Q: What does HSE give for Ge on Si's site with added H near the interface of nitrided SiO2 on the polar faces of 4H-SiC (3.2 Å into the 4H-SiC from interface 1, the Si face, (0001), of 4H-SiC against nitrided SiO2) (remark: one site in one model; not checked against measurements)?
A: The binding energy (positive if bound) relative to interstitial H 4.9 Å into the 4H-SiC (Fermi level at the VBM of 4H-SiC) is 0.45 eV, the binding energy (positive if bound) relative to interstitial H 4.9 Å into the 4H-SiC (Fermi level at mid-gap of 4H-SiC) is 0.45 eV and the binding energy (positive if bound) relative to interstitial H 4.9 Å into the 4H-SiC (Fermi level at the CBM of 4H-SiC) is -0.05 eV.